When RhH(PF$_3$) adsorbed on the Rh(111) surface is calculated with rev-vdW-DF2 (remark: a ligand is bound by another atom than usual), the shortest bond from adsorbate Rh to surface Rh is 2.52 Å, the shortest bond from adsorbate P to surface Rh is 2.12 Å, the shortest bond from adsorbate H to surface Rh is 1.78 Å, the longest F-P bond length within the adsorbate is 1.65 Å, the Rh-F bond length within the adsorbate is 2.34 Å and the Rh-H bond length within the adsorbate is 1.66 Å.